Simulation summary

Calculations on LiAsTeO6 [P321, trigonal] with HSE06 yield a calculated VBM–CBM gap of 3.7 eV. Calculations on the (10-11) facet of MgIrB [P6222, hexagonal] with r²SCAN yield a work function Φ of 3.9 eV. Calculations on Re3Ni2Ir [Pmma, orthorhombic] with r²SCAN yield a formation energy of -0.1 eV atom⁻¹. Calculations on TlCu4Ni2Se4 [C2/m, monoclinic] with r²SCAN yield a magnetic moment of 0.0 μB/atom. Calculations on Ti2Ge2N [P63/mmc] with r²SCAN yield a mass density of 6.08 g cm⁻³, a ΔE vs. competing phases of 115 meV atom⁻¹, a cohesive energy per atom of 5.32 eV atom⁻¹ and a DOS at EF of 0.56 per eV per atom. Calculations on the (101) facet of Sm4RhSn4 [Pnma, orthorhombic] with r²SCAN yield a surface energy of 1.0 J m-2. With r²SCAN, we obtain for Y4ZrSi3 [I4/mcm, tetragonal] a highest magnetic moment on any atom of 0.82 μ_B, a μ0M of 0.24 T and an abs(P(EF)) of 48 %. With r2SCAN+rVV10, we obtain for the (130) facet of Pt3CuAg5 [Cmcm, orthorhombic] a work function Φ of 4.9 eV. With r2SCAN+rVV10, we obtain for the (0001) facet of NaHf4AlSb2N2 [P63/mmc, hexagonal] a work function Φ of 3.0 eV. With r2SCAN+rVV10, we obtain for Y2Te3 [Fddd, orthorhombic] a formation energy of -1.7 eV atom⁻¹. With r²SCAN, we obtain for the (331) facet of Nd2Hf2O7 pyrochlore (another cut) a surface energy of 1.4 J m-2. Calculations on BeAl2SiN4 [Pmn21] with r²SCAN yield a formation energy of -1.5 eV atom⁻¹. With r²SCAN, we obtain for the (10-12) surface of V9N4 [R-3m] a surface energy of 2.8 J m-2. Calculations on CaPa3N4 [Cmmm] (no spin) with r²SCAN yield a formation energy of -1.7 eV atom⁻¹. Calculations on Y2S3 [R-3c] with r²SCAN yield a shear modulus of 29 GPa and a Young's modulus E of 76 GPa. With r²SCAN, we obtain for Ni4VW3O16 [P1, triclinic] a calculated VBM–CBM gap of 0.0 eV.